Calculated properties

K2OsO2BrCl3 in Fmm2 / MACE-MPA-0+D3(BJ) (machine-learned potential) / formation energy: -1.46 eV/atom